Computed values

We ran r2SCAN0 on Cs2TlCl5 (space group I4mm) (-1.5% uniaxial strain along [110]) and found that its theoretical minimum direct band gap is 4.609 eV, its energy difference ΔE with respect to the unstrained lattice is 0.346 meV atom⁻¹ and its uniaxial stress (tension positive) is -0.157 GPa.